We ran r²SCAN on ordered In0.5Ga0.5P0.25As0.75 in Cmm2, No. 35 and found that its lattice constant a is 8.214 Å, its lattice constant b is 8.239 Å and its lattice constant c is 5.871 Å.
We ran r2SCAN+D3(BJ) on P substituting for S (site 3 of 5) in Zr2Sn3S5Se5 in P3m1 (1 in 15) and found that its lattice constant a is 3.745 Å, its lattice constant c is 29.86 Å, its mean distance from the doped site to its 3 nearest neighbours is 2.595 Å and its change in volume per atom is -1.164 %.
When Zn3Al2Se6 in R3 is calculated with r²SCAN, the lattice constant a is 6.871 Å and the lattice constant c is 19.32 Å.
When a Bi-on-Si substitution (next to 3 Pt and 6 Zr) in ZrPtSi in P31m, No. 157 (1 out of 9) is calculated with PBEsol, the lattice constant a is 6.639 Å, the lattice constant c is 3.919 Å, the mean distance from the doped site to its 9 nearest neighbours is 2.837 Å and the change in volume per atom is 3.101 %.
When Pt5NiGeSi2 in I-4m2, No. 119 is calculated with r²SCAN, the lattice constant a is 3.912 Å, the lattice constant c is 18.08 Å, the density is 13.96 g/cm³, the mean distance to the nearest neighbour is 2.439 Å and the shortest distance between two atoms is 2.409 Å.
When Cr substituting for Mo in γ-MoC in P-6m2 (1 in 18) is calculated with r²SCAN, the lattice constant a is 2.901 Å, the lattice constant c is 2.807 Å, the mean distance from the doped site to its 6 nearest neighbours is 2.147 Å and the change in volume per atom is -0.994 %.
We ran r²SCAN on a Sn-on-Ti substitution (site 3 of 4) in Hf3Ti4CN6 in R3m, No. 160 (Sn doping level: 8.33%) and found that its lattice constant a is 3.126 Å, its lattice constant c is 53.17 Å, its mean distance from the doped site to its 6 nearest neighbours is 2.177 Å and its change in volume per atom is 1.529 %.
When Pt2Ni12Ge7 in P-6, No. 174 is calculated with r²SCAN, the lattice constant a is 10.06 Å and the lattice constant c is 2.930 Å.
When Te substituting for Bi in SrCuBi in P-6m2 (1 in 8) is calculated with r²SCAN, the lattice constant a is 4.563 Å, the lattice constant c is 4.632 Å, the mean distance from the doped site to its 3 nearest neighbours is 2.632 Å and the change in volume per atom is -0.814 %.
When Bi2Sb3GaTe9 in Cm is calculated with r2SCAN+D3(BJ), the lattice constant a is 20.82 Å, the lattice constant b is 4.254 Å, the lattice constant c is 14.24 Å, the density is 6.757 g/cm³, the mean distance to the nearest neighbour is 2.951 Å and the β of the conventional cell is 128.8 °.
We ran r²SCAN on an In-on-Al substitution (site 1 of 6) in ordered AlAs0.5Sb0.5 in Pm, No. 6 (1 out of 12) and found that its lattice constant a is 7.307 Å, its lattice constant b is 4.214 Å, its lattice constant c is 10.33 Å, its mean distance from the doped site to its 4 nearest neighbours is 2.687 Å and its change in volume per atom is 1.591 %.
We ran r²SCAN on Sn substituting for Pb in LaPdPb in P31m (1 in 9) and found that its lattice constant a is 7.836 Å, its lattice constant c is 4.216 Å, its mean distance from the doped site to its 4 nearest neighbours is 2.862 Å and its change in volume per atom is -0.426 %.
We ran r²SCAN on PtPd9Au2 in P4/mmm, No. 123 and found that its lattice constant a is 3.950 Å and its lattice constant c is 11.80 Å.
We ran r²SCAN on Co substituting for Fe (next to 8 Ni and 4 Pt) in Fe3Pt2Ni7 in P-4m2 (8.33% Co) and found that its lattice constant a is 3.622 Å, its lattice constant c is 10.77 Å and its change in volume per atom is -0.145 %.
We ran r²SCAN on a S-on-Te substitution (site 6 of 6) in ordered BeHg0.5Zn1.5Te3 in Cm, No. 8 (1 out of 18) and found that its lattice constant a is 15.85 Å, its lattice constant b is 4.204 Å, its lattice constant c is 10.08 Å, its mean distance from the doped site to its 4 nearest neighbours is 2.322 Å and its change in volume per atom is -2.026 %.
We ran r²SCAN on Be substituting for Mg in MgCd2ZnTe4 in Pmm2 (1 in 4) and found that its lattice constant a is 4.499 Å, its lattice constant b is 8.999 Å, its lattice constant c is 6.387 Å, its mean distance from the doped site to its 4 nearest neighbours is 2.502 Å and its change in volume per atom is -2.396 %.